DFT results

1. CdHg4Se2S3 (C2): GGA-PBEsol mixing energy relative to CdHg₄Se₅ and CdHg₄S₅ in the I4̄ structure 4.124 meV atom⁻¹
2. La₂PtSi₂ (C2/m, no. 12): HSE03 computed E_g 0.00 eV
3. Sr₂Rh₅Sb₄ (Fmmm, no. 69): r2SCAN+SOC electronic DOS in a window of about ±0.4 eV centered on the Fermi energy 0.522 states/eV per atom
4. NiV₂O₆(0 1 0) (Amm2, no. 38), 10.7 Å thick film: HSE conduction band minimum below the vacuum level 5.89 eV
5. NaLiSiH₆ (P312, no. 149): mBJ computed largest energy gap near the Fermi level 5.120 eV, computed energy gap between occupied and unoccupied states 5.120 eV
6. Ca2GaGeAs (P21/m), (010) surface, 4.1 Å film: GGA-PBEsol surface formation energy 0.66 J m-2
7. α-PbO2-type GeO2 (Pbcn), Au substituting for Ge, 1 in 16: HSE lattice parameter along the a axis 4.320 angstrom, unit cell dimension b 5.326 angstrom, c lattice constant 4.820 angstrom, mean distance between the dopant and its 6 nearest neighbours 2.027 angstrom, lattice volume change on a per-atom basis 1.709 %
8. Ti6CoCu5 (C2/m), (001) surface, 6.3 Å film: PBEsol+DMFT largest long-lived d-shell local moment in the paramagnetic state 0.568 Bohr magnetons, largest instantaneous d-shell moment m_inst 1.772 Bohr magnetons, quasiparticle mass enhancement 1.417
9. Pd₂Si (P6̄2m, no. 189), rhenium on the silicon site (Re_Si) (site 2 of 2), Re doping level: 16.7%: HSE12s electronic DOS in a window of about ±0.4 eV centered on the Fermi energy 0.276 states/eV per atom
10. SnSi₄C₂Ge₃ (Cm, no. 8), neutral carbon self-interstitial (Cᵢ), 30 atoms per supercell: LDA electronic DOS in a window of about ±0.4 eV centered on the Fermi energy 0.150 states/eV per atom
11. HfCoSi (Pnma), Ag substituting for Hf, 1 in 8: vdW-DF-C09 (remark: doubtful: it includes the strain energy of another functional's geometry) ΔE_sub 2.62 eV
12. Ni14GaAl (P4/mmm), neutral Al-on-Ni antisite (site 2 of 5), 32-atom cell: PBEsol+DMFT largest long-lived d-shell local moment in the paramagnetic state 0.263 Bohr magnetons, largest instantaneous d-shell moment m_inst 1.046 Bohr magnetons
13. MgCoO3 (R-3), (10-11) surface, 8.1 Å film: PET-OMat-S (machine-learned potential) surface formation energy 1.38 J m-2
14. Pt₃NiAl₂ (C2/m, no. 12), iridium on the platinum site (Ir_Pt) (next to 6 Al, 2 Ni and 4 Pt), 1/18 substitution: optB88-vdW electronic DOS in a window of about ±0.4 eV centered on the Fermi energy 0.449 states/eV per atom
15. Ti₄PtZn(1 1 0) (P4/mmm, no. 123), 8.8 Å thick film: WC electronic DOS in a window of about ±0.2 eV centered on the Fermi energy 1.226 states/eV per atom
16. AgCuAl₃ (P3̄m1, no. 164): optPBE-vdW electronic DOS in a window of about ±0.2 eV centered on the Fermi energy 0.282 states/eV per atom